Computed values

1. Na2H2P2O6·6H2O (C2/c, #15): r²SCAN + SOC spin splitting of the valence band 0.00 meV, VB spin-splitting coefficient α 0.00 eV Å, SOC-induced conduction-band spin splitting 0.00 meV, conduction-band spin-splitting coefficient α 0.00 eV Å
2. K4ZrO4 (P-1, #2): r²SCAN + SOC spin splitting of the valence band 0.00 meV, VB spin-splitting coefficient α 0.00 eV Å, SOC-induced conduction-band spin splitting 0.00 meV, conduction-band spin-splitting coefficient α 0.00 eV Å
3. PtBr3 (R-3): r²SCAN + SOC spin splitting of the valence band 0.00 meV, VB spin-splitting coefficient α 0.00 eV Å, SOC-induced conduction-band spin splitting 0.00 meV, conduction-band spin-splitting coefficient α 0.00 eV Å
4. K2BaPbF8 (P2/m, #10): r²SCAN + SOC spin splitting of the valence band 0.00 meV, VB spin-splitting coefficient α 0.00 eV Å, SOC-induced conduction-band spin splitting 0.00 meV, conduction-band spin-splitting coefficient α 0.00 eV Å
5. Sr2PdMoO6 (C2/m, #12): r²SCAN + SOC spin splitting of the valence band 0.00 meV, VB spin-splitting coefficient α 0.00 eV Å, SOC-induced conduction-band spin splitting 0.00 meV, conduction-band spin-splitting coefficient α 0.00 eV Å
6. K2TlBr3 (Immm, #71): r²SCAN + SOC spin splitting of the valence band 0.00 meV, VB spin-splitting coefficient α 0.00 eV Å, SOC-induced conduction-band spin splitting 0.00 meV, conduction-band spin-splitting coefficient α 0.00 eV Å
7. C16H10O6 (P21/c): r²SCAN + SOC spin splitting of the valence band 0.00 meV, VB spin-splitting coefficient α 0.00 eV Å, SOC-induced conduction-band spin splitting 0.00 meV, conduction-band spin-splitting coefficient α 0.00 eV Å
8. C6H5NO7PbS (P-1, #2): r²SCAN + SOC spin splitting of the valence band 0.00 meV, VB spin-splitting coefficient α 0.00 eV Å, SOC-induced conduction-band spin splitting 0.00 meV, conduction-band spin-splitting coefficient α 0.00 eV Å
9. Sr2ScTaO6 (Fm-3m, #225): r²SCAN + SOC spin splitting of the valence band 0.00 meV, VB spin-splitting coefficient α 0.00 eV Å, ΔSO (conduction band) 0.23 eV, SOC-induced conduction-band spin splitting 0.00 meV, conduction-band spin-splitting coefficient α 0.00 eV Å
10. KCrO3Cl (P21/c): r²SCAN + SOC spin splitting of the valence band 0.00 meV, VB spin-splitting coefficient α 0.00 eV Å, SOC-induced conduction-band spin splitting 0.00 meV, conduction-band spin-splitting coefficient α 0.00 eV Å
11. BaLa4Ti4O15 (P3c1): r²SCAN + SOC spin splitting of the valence band 10 meV, SOC-induced conduction-band spin splitting 0.00 meV
12. SiSeS (Ima2, #46): r²SCAN + SOC spin splitting of the valence band 27 meV, SOC-induced conduction-band spin splitting 3 meV
13. AsP3 (Pm, #6): r²SCAN + SOC spin splitting of the valence band 5 meV, SOC-induced conduction-band spin splitting 0.00 meV, conduction-band spin-splitting coefficient α 0.15 eV Å
14. Cs6SI2Br2 (C2/m): r²SCAN + SOC spin splitting of the valence band 0.00 meV, VB spin-splitting coefficient α 0.00 eV Å, SOC-induced conduction-band spin splitting 0.00 meV, conduction-band spin-splitting coefficient α 0.00 eV Å
15. CdSn2O2IBr (Cm, #8): r²SCAN + SOC spin splitting of the valence band 140 meV, SOC-induced conduction-band spin splitting 3 meV, conduction-band spin-splitting coefficient α 0.06 eV Å
16. C17H16N2S (P-1, #2): r²SCAN + SOC spin splitting of the valence band 0.00 meV, VB spin-splitting coefficient α 0.00 eV Å, SOC-induced conduction-band spin splitting 0.00 meV, conduction-band spin-splitting coefficient α 0.00 eV Å
17. zinc cyanamide (ZnCN2) (R-3m, #166): r²SCAN + SOC spin splitting of the valence band 0.00 meV, VB spin-splitting coefficient α 0.00 eV Å, SOC-induced conduction-band spin splitting 0.00 meV, conduction-band spin-splitting coefficient α 0.00 eV Å
18. CsNaHgSe2 (Cmme, #67): r²SCAN + SOC spin splitting of the valence band 0.00 meV, VB spin-splitting coefficient α 0.00 eV Å, SOC-induced conduction-band spin splitting 0.00 meV, conduction-band spin-splitting coefficient α 0.00 eV Å
19. K2UTiS6 (Cm): r²SCAN + SOC spin splitting of the valence band 12 meV, SOC-induced conduction-band spin splitting 9 meV, conduction-band spin-splitting coefficient α 0.13 eV Å
20. Cs2Li2SiS4 (P-1, #2): r²SCAN + SOC spin splitting of the valence band 0.00 meV, VB spin-splitting coefficient α 0.00 eV Å, SOC-induced conduction-band spin splitting 0.00 meV, conduction-band spin-splitting coefficient α 0.00 eV Å
21. SrAg(HF2)F4 (P-1): r²SCAN + SOC spin splitting of the valence band 0.00 meV, VB spin-splitting coefficient α 0.00 eV Å, SOC-induced conduction-band spin splitting 0.00 meV, conduction-band spin-splitting coefficient α 0.00 eV Å
22. BaSnGeO5 (C2/c): r²SCAN + SOC spin splitting of the valence band 0.00 meV, VB spin-splitting coefficient α 0.00 eV Å, SOC-induced conduction-band spin splitting 0.00 meV, conduction-band spin-splitting coefficient α 0.00 eV Å
23. strontium hexafluoroplumbate (SrPbF6) (Fm-3m, #225): r²SCAN + SOC spin splitting of the valence band 0.00 meV, VB spin-splitting coefficient α 0.00 eV Å, SOC-induced conduction-band spin splitting 0.00 meV, conduction-band spin-splitting coefficient α 0.00 eV Å
24. LiB6O9F (Pna21): r²SCAN + SOC spin splitting of the valence band 0.00 meV, SOC-induced conduction-band spin splitting 0.00 meV